Computed values

| compound | case | method | remark | ¹⁷O quadrupole coupling constant (C_Q) [MHz] |
|---|---|---|---|---|
| low-density non-crystalline InGaZnO4 (mass density 4.75 g/cm³) | O atom (bonded to 1 In, 1 Ga and 1 Zn; 3.39 Å from the defect) at interstitial H (charge -1; as a hydroxyl; nearest metals Ga at 2.4 Å, Zn at 2.7 Å, In at 2.7 Å, In at 2.9 Å and Ga at 2.9 Å) | LAK on r²SCAN geometries | such values missed their lab check; a learned potential made the glass; it may ionize in a larger cell; metals trap two of the electrons, and in HSE06 such forms are almost never as stable as charge +1 | 4.43 |